Calculated properties

[DFT-r2SCAN] Pt2GdSi2 (P4/nmm), Co_Pt center (5-fold site), with 25% cobalt: DOS near E_F (about ±0.4 eV) = 0.500 states/eV per atom, spin polarisation near the Fermi level = -2.27 %, total magnetic moment per cell = 14.51 Bohr magnetons, largest local spin magnetic moment μ_spin = 7.116 Bohr magnetons
[BEEF-vdW] La6SnBi (P4/mmm): DOS near E_F (about ±0.4 eV) = 1.337 states/eV per atom
[DFT-HSE06] (010)-oriented KCNSe surface (P21/c), film thickness 7.5 Å: E_surf = 0.1 J m⁻²
[DFT-PBEsol] Pd2AuIn (P4/mmm), Cd substituting for Au, 1 in 8: substitution energy = -0.1 eV
[DFT-r2SCAN] Ni2CoCr (P4/mmm) (remark: doubtful): mean atomic volume = 11 A^3/atom
[r²SCAN+rVV10] NiSiP2 (P3m1), Ge_Si center, 1/9 substitution: DOS near E_F (about ±0.4 eV) = 0.359 states/eV per atom
[AM05] (110)-oriented Ag3PdLa4 surface (P4/mmm), film thickness 10.6 Å: E_vac − E_F = 2.0 eV
[DFT-PBEsol] Zr5Ga4 (P63/mcm), Na substituting for Zr (14-fold site), 1 in 20: DOS near E_F (about ±0.4 eV) = 0.853 states/eV per atom
[DFT-r2SCAN] (001)-oriented vanadium(III) oxyfluoride surface (Pnma), film thickness 10.3 Å: E_vac − E_CBM = 4.8 eV
[DFT-r2SCAN] Ga2ZnS2Te2 (P1), V_S^0 center (site 2 of 2), 35-atom host supercell: mean outward NN displacement Δr around the defect = -0.069 angstrom, largest displacement of a host atom = 0.672 angstrom
[vdW-DF] ordered Cd0.8Zn0.2Te (Cm), V_Te^0 center (site 1 of 5), 30-atom simulation cell, with respect to the elemental phases (remark: doubtful: it includes the strain energy of another functional's geometry): formation enthalpy = 1.8 eV
[r²SCAN+rVV10] digallium pentatelluride (I4/m), Pb_Ga center, 1/16 substitution: substitution energy = 1.1 eV
[r²SCAN+D3(BJ)] ScTeI (P3m1), nanosheet, 1L (remark: doubtful): ionization energy = 5.3 eV
[DFT-HSE06] NiCu4, (110) film, about 8 Å thick ({210} on the underlying cubic axes), with Ru for the outermost Cu: calculated E_g = 0.0 eV
[PET-OMat-S (machine-learned potential)] CdZnS2 (P-4m2): mean atomic volume = 23 A^3/atom
[PBEsol+DMFT] Mg3BN3 (P63/mmc), Cr substituting for Mg (4-fold site), 1 in 18: long-time d-shell moment in the paramagnet (maximum over sites) = 3.785 Bohr magnetons, instantaneous d-shell moment (maximum over sites) = 3.864 Bohr magnetons
[DFT-PBEsol] (100)-oriented Ni3Sb surface (I4/mmm), film thickness 3.7 Å: DOS near E_F (about ±0.2 eV) = 1.272 states/eV per atom
[DFT-r2SCAN] ordered Ca4Sb2.5P0.5 (I-4), V_Sb^0 center (site 1 of 2), 28-atom host supercell: mean outward NN displacement Δr around the defect = 0.187 angstrom, largest displacement of a host atom = 0.260 angstrom
[DFT-r2SCAN] (11-20)-oriented Ga2NiRh3 surface (P-3m1), film thickness 4.2 Å: spin polarisation near the Fermi level = -33.82 %, largest local spin magnetic moment μ_spin = 1.043 Bohr magnetons
[r²SCAN+rVV10] V7Pd (I4/mmm), Ni substituting for Pd, 1 in 4: substitution energy = 0.3 eV
[HISS] (100)-oriented RbCl2 surface (I4/mmm), film thickness 11.2 Å: calculated E_g = 4.1 eV
[optPBE-vdW] ZnPd2Ti (I4/mmm), Zr_Ti center, 1/8 substitution (remark: doubtful: the average over energy may be far from the value at the Fermi level itself, and can even change the other way): DOS near E_F (about ±0.4 eV) = 0.779 states/eV per atom
[DFT-PBEsol] (010)-oriented Al3BNP3 surface (Cm), film thickness 5.2 Å: E_vac − E_CBM = 5.1 eV
[TPSSh] Bi2Sr4Rb2O9F (P1), two solute atoms near each other (remark: doubtful: it includes the strain energy of another functional's geometry): E_int of the pair (< 0 for attraction) = -2.142 eV
[DFT-PBEsol] Mo2V9 (C2/m): mean atomic volume = 13 A^3/atom
[DFT-HSE06] (100)-oriented IrCs2FCl5 surface (I4mm), film thickness 3.6 Å: magnetization M = 0.1 μ_B/atom
[DFT-PBEsol] V7W2Mo2 (C2/m), (001) surface, 17.1 Å film: DOS near E_F (about ±0.2 eV) = 0.959 states/eV per atom
[r²SCAN+rVV10] Zn7Ta (Fm-3m), O_i^0 center, 32-atom cell, Ta-rich growth conditions (remark: doubtful): formation enthalpy = -0.1 eV
[DFT-HSE06] (11-20)-oriented ordered Mg0.25Cd0.75Se0.25Te0.75 surface (P3m1), film thickness 6.8 Å: ⟨d_NN⟩ = 2.707 angstrom, height difference between the highest and lowest nuclei in the film = 5.029 angstrom, minimum interatomic distance = 2.579 angstrom
[PBEsol0] KMnCl3 (I4/mcm), S substituting for Cl (2-fold site), 1 in 24: calculated widest band gap in the vicinity of the Fermi level = 2.796 eV, calculated energy separation between the highest filled and lowest empty states = 1.924 eV, total magnetic moment per cell = 1 Bohr magnetons, largest local spin magnetic moment μ_spin = 4.539 Bohr magnetons
[MACE-MPA-0 (machine-learned potential)] (100)-oriented YLaO2Te surface (I4mm), film thickness 6.0 Å: E_surf = 1.0 J m⁻²
[DFT-PBEsol] NiTiAs (Pnma): mean atomic volume = 13 A^3/atom